DFT results

BiPh3 adsorbed on α-cristobalite SiO2(101) with 4.9 single silanols per nm², coverage 0.61 × 10¹⁴ cm⁻², molecular state | r²SCAN+rVV10 (remark: this method missed its lab check) | adsorption energy (negative if bound): -1.10 eV
Cr(CO)6/hydroxylated α-Al2O3(0001), bridging OH density 15.3 nm⁻², coverage 0.73 × 10¹⁴ cm⁻², molecular state | rev-vdW-DF2//r²SCAN+rVV10 (remark: not checked against measurements) | adsorption energy (negative if bound): -0.37 eV